Computed values

formula	space group	theory	G [GPa]	elastic modulus [GPa]
La11LuZn11GeSi12	P-6m2, no. 187	r²SCAN	63	151